Computed values

Q: What does PBE+D3(BJ) give for ordered Cd0.5Hg0.5ClBr (P21/m) (P21/m-ordered, unlike-pair fraction 0%)?
A: The volume per atom is 27.7 Å^3/atom.

Q: What does PBEsol give for ordered Si0.25Ge0.75C (P-43m) (+2% [001] uniaxial strain, lateral dimensions fixed)?
A: The mean nearest-neighbour (NN) spacing is 1.940 Å, the min. C–1NN distance is 1.913 Å and the d_max from C to its first coordination shell is 1.985 Å.

Task: estimate the GFN1-xTB (tight binding) result for Ge5C7 (Cm) (-1.5% biaxial strain in the (010) plane).
Answer: mean density of states in a window of roughly ±0.4 eV centred on E_F 0.152 states/eV per atom

Q: What does PET-OMat-S (machine-learned potential) give for CuNi3Zn4 (I4/mmm) (-0.8% biaxial strain in the (001) plane)?
A: The total energy per atom referenced to zero strain is 0.471 meV/atom and the avg. in-plane stress (+ = tension) is -0.798 GPa.

Q: What does LDA (VWN) give for TiS2 (P-3m1) ((0001)-plane biaxial strain: +1.2%)?
A: The mean Fermi velocity ⟨v_F⟩ is 3.281 10⁵ m/s.

Q: What does PET-MAD-S 1.6 (machine-learned potential) give for Mo (Fm-3m) (remark: doubtful: the cell is unstable against strain in DFT)?
A: The elastic constant C11 is 76.72 GPa, the elastic constant C12 is 206.1 GPa and the elastic constant C44 is -39.91 GPa.

Task: estimate the PBE result for ordered SrZr0.5Ti0.5O3 (P4/mmm) (at a pressure of 10 GPa) (remark: doubtful).
Answer: directionally averaged hole effective mass (harmonic mean) 1.272 m_0

Task: estimate the PET-OMat-S (machine-learned potential) result for ZrMoN2 (R-3m).
Answer: K_0 287 GPa

Q: What does LDA give for an atomically thin sheet of InTe (remark: without LO-TO splitting)?
A: The top zone-centre optical mode is 211 1/cm.

Task: estimate the RPBE result for ordered HgSe0.2Te0.8 (Cm) ((001)-plane biaxial strain: +0.5%).
Answer: volume per atom 37.1 Å^3/atom

Task: estimate the PBEsol result for an atomically thin sheet of GaS (isotropic in-plane strain of -3%).
Answer: total energy per atom referenced to zero strain 18.14 meV/atom and average in-plane stress (tensile positive) -3.777 N/m

Task: estimate the PBE result for ordered Hf0.5Ti0.5Si2 (P2/c).
Answer: mean density of states in a window of roughly ±0.4 eV centred on E_F 0.337 states/eV per atom

Task: estimate the PBEsol result for GeSi5 (Imm2) (at a pressure of 4 GPa).
Answer: calculated E_g (direct) 0.847 eV

Task: estimate the PBE result for Cr2HfCN2 (I4/mmm) ([110]–[001] shear strain: +4.5%) (remark: not the ground state).
Answer: mean nearest-neighbour (NN) spacing 2.054 Å, min. N–1NN distance 1.994 Å and d_max from N to its first coordination shell 2.301 Å

Q: What does PBE give for CoCrGe2 (P21) (uniaxial [001] strain of -1%)?
A: The d_max from Co to its first coordination shell is 2.981 Å and the ⟨ε_⊥⟩ is 0.310 %.

Task: estimate the PBE result for Pb2TiSnO6 (Pmm2) (+0.5% biaxial strain in the (010) plane).
Answer: directionally averaged hole effective mass (harmonic mean) 0.626 m_0, total energy per atom referenced to zero strain 0.227 meV/atom and avg. in-plane stress (+ = tension) 0.786 GPa

Q: What does MACE-MPA-0 (machine-learned potential) give for Mo2Ru3Ag3 (Amm2)?
A: The ΔH_f is 0.41 eV atom⁻¹.

Task: estimate the PBE+D3(BJ) result for SnWS2Se2 (P-6m2).
Answer: DOS at E_F 0.286 states/eV per atom

Task: estimate the PBE result for MnCu2 (Pnma).
Answer: d_max from Mn to its first coordination shell 2.658 Å

Task: estimate the PET-OMat-S (machine-learned potential) result for Al3Ga3P2As4 (Cm).
Answer: lowest q = 0 optical phonon frequency ν_opt (minus sign if imaginary) 66.33 1/cm

Task: estimate the LDA result for ordered Cd0.5Zn0.5Te (P-4m2) ((001)-plane biaxial strain: -3%).
Answer: CBM effective mass 0.05 m_0

Q: What does PBE give for ReO3-type WO3 (uniaxial [110] strain of -3%) (remark: without LO-TO splitting)?
A: The top zone-centre optical mode is 601 1/cm.

Q: What does vdW-DF-cx give for ordered Ge0.25Si0.75O2 (Pmmm) ((001)-plane biaxial strain: +0.8%)?
A: The calculated bandgap energy is 3.20 eV.

Q: What does LDA give for ordered Ga0.8Al0.2P (R3m) ((0001)-plane biaxial strain: -0.75%)?
A: The directionally averaged hole effective mass (harmonic mean) is 0.237 m_0, the total energy per atom referenced to zero strain is 1.535 meV/atom and the avg. in-plane stress (+ = tension) is -1.571 GPa.